DFT results

* AgSc₂BiSe₂ in I4̄m2: r²SCAN a 4.483 angstrom, cell length c 18.22 angstrom, density 5.121 g/cm3, nearest-neighbor distance averaged over all atoms 2.650 angstrom, mean bond length at the Bi site for 4-fold coordination 2.881 angstrom
* YLuNb₂O₈ in C2: GGA-PBEsol longitudinal acoustic velocity (polycrystalline average) 6.086 km/s, transverse wave speed c_T in a polycrystalline solid 3.176 km/s, θ_D^el 463.6 K